Simulation summary

NH2 on Si(110) whose top Si atoms each carry one H, coverage 0.80 per nm², reacted: NH3 (with H from the surface, on Si); RPBE-D3//r2SCAN+rVV10 (remark: not checked against measurements; electrons probably enter the slab's conduction band, so it's sensitive to the cell and method; other products may be lower); energy change on reactive adsorption of the gas-phase molecule (negative if exothermic): -1.61 eV